{"formula": "a-SiO2 slab with a trimethylsilyloxy surface density of 2.1/nm² and a surface OH density of 2.1/nm²", "case": "etch step (*O)3Si(OSi(CH3)3) + HF(g) + NH3(g) → (*O)2SiF(OSi(CH3)3) + *OH + NH3(g) (HF breaking the Si-O back bond, with NH3 as the proton's relay), at the Si that starts bonded to O at 1.59, O at 1.61, O at 1.65 and O at 1.65 Å, whose 1.61 Å bond breaks, 1.45 nm² cell", "xc": "HSE06-D3(BJ)//r2SCAN+rVV10 with a CCSD(T) cluster correction", "remark": "r2SCAN+rVV10 missed its lab check on barriers; a better way to the gas may need less; one patch of a glass that a learned potential made; one site of one small amorphous model", "effective barrier (largest energy rise from an earlier to a later state along the pathway, including desorption) [eV]": 1.17}